At the PET-OMAD-S (machine-learned potential) level, GaBN2 (R3m, No. 160) shows a lowest optical phonon at the zone centre (negative if imaginary) of 262.2 cm⁻¹.
At the PET-MAD-S 1.6 (machine-learned potential) level, BaAgF6 (R-3m, No. 166) shows an elastic constant C11 of 82.36 GPa, an elastic constant C12 of 43.32 GPa, an elastic constant C13 of 31.07 GPa, an elastic constant C33 of 124.8 GPa and an elastic constant C44 of 5.52 GPa.
At the r2SCAN0 level, B4NP2As (P3m1, No. 156) shows a calculated smallest direct gap of 1.379 eV.
According to MACE-MPA-0 (machine-learned potential), Sr2Ba2SiGe (Imma) has a formation energy of -0.29 eV per atom.
According to MACE-MPA-0 (machine-learned potential), Zn3Hg3S4Te2 (P3m1, No. 156) has a bulk modulus of 40 GPa.
At the GGA-PBEsol level, Cd3Zn3S2Se4 (Pm, No. 6) (biaxial ε∥ = +1.6%, (001) plane) shows a hole mass (harmonic mean over directions) of 0.249 m_e, an energy relative to the unstrained cell of 3.539 meV/atom and a mean in-plane stress, positive in tension of 1.612 GPa.
According to LDA, Ta2Se8ICl (P1) (on the lattice of Ta2Te8ICl) has a calculated band gap of 0.00 eV.
At the optB88-vdW level, Cd3SnO (Pm-3m) shows a density of states within about 0.2 eV of the Fermi level of 0.426 states/eV per atom, an elastic constant C11 of 73.73 GPa, an elastic constant C12 of 60.77 GPa and an elastic constant C44 of -6.28 GPa.
At the HSE06@PBE level, Sr3WO6 (Fm-3m, No. 225) shows a calculated band gap of 4.57 eV.
At the PET-MAD-S 1.6+D3(BJ) (machine-learned potential) level, Zr2TiS3Se3 (R3, No. 146) (+1% axial strain in the [11-20] direction) shows a volume of 22.9 Å³ per atom.
At the r²SCAN level, Ca2Si3O8 (C2/m, No. 12) shows a median energy of the optical transitions of 13.18 eV.
At the r²SCAN level, Lu3AlO6 (R3) (at 9 GPa) shows a calculated band gap of 4.94 eV.
According to r2SCAN+rVV10, ZrMo3Se2Te6 (P3m1, No. 156) has a density of 7.022 g/cm³, a mean distance to the nearest neighbour of 2.705 Å, a lattice constant a of 3.578 Å, a lattice constant c of 27.78 Å and a mean distance from the Zr site to its 6 nearest neighbours of 2.767 Å.
According to SevenNet-0 (machine-learned potential), Lu3YO6 (R-3) has a formation energy of -3.64 eV per atom.
At the AM05 level, TaTi3P2 (I4mm) shows a calculated band gap of 0.00 eV.
According to r²SCAN, La2Pt8NiPd (P6/mmm, No. 191) (biaxial ε∥ = +2%, (10-10) plane) has a lattice constant c of 17.65 Å, a density of 14.95 g/cm³, a mean distance to the nearest neighbour of 2.711 Å, a shortest distance from Pd to its first shell of neighbours of 2.736 Å, a longest distance from Pd to its first shell of neighbours of 2.766 Å and a strain normal to the (10-10) plane of -1.847 %.